DFT results

## VW7 (space group Im-3m)
DFT (r2SCAN) results
density: 17.80 g cm⁻³
formation energy with respect to competing phases: -2 meV per atom
cohesive energy (E_coh): 7.61 eV per atom
density of states at the Fermi level: 0.38 per eV per atom

## Cu₃NaS₈ (space group R3̄)
DFT (r2SCAN) results
remark: the magnetic order is undecided
net magnetization: 0.0 μ_B/atom

## C₁₃Li₂Si₁₃ (space group R3m), temperature: 300
DFT (r2SCAN) results
isotopically pure average lattice thermal conductivity at 300 K (r2SCAN, BTE): 99.65 W/m·K
fractional four-phonon contribution to the inverse lifetime of heat-carrying phonons at 300 K from Boltzmann transport theory at the r2SCAN level: 12.9 %
cutoff MFP giving half of the total lattice thermal conductivity at 300 K by the BTE with the r2SCAN meta-GGA: 86.4 nm

## Cs₁₀F₃₀Hf₅O₂ (space group C2/m)
r2SCAN+rVV10 results
net magnetization: 0.0 μ_B/atom

## Mg5CdS6 (space group C2/m)
hybrid DFT (HSE06) results
theoretical Eg: 3.1 eV

## Ag₃Au₅S₄ (space group R3̄m), temperature: 300
Boltzmann equation in PET-MAD, on a structure that the potential relaxed and DFT didn't results
average phonon linewidth-to-frequency ratio at 300 K from the Boltzmann transport equation with a machine-learned interatomic potential: 13.90 %

## Ag₃S₂SbSe₂ (space group Pmn2₁), (010) face
r2SCAN+rVV10 results
ionization potential (IP): 5.5 eV

## 2H-Se₂W (space group P6₃/mmc)
r2SCAN+rVV10 results
density: 9.15 g cm⁻³
formation energy with respect to competing phases: -614 meV per atom
cohesive energy (E_coh): 5.21 eV per atom
experimental value: density = 9.2 g/cm³, cohesive energy = 5.13 eV per atom (heats of formation)